Simulation summary

## MoV3Se8 in C2/m
LDA results
average volume per atom: 18.4 Å^3/atom

## CdZnO2 in P-4m2
PW91 results
average volume per atom: 14.5 Å^3/atom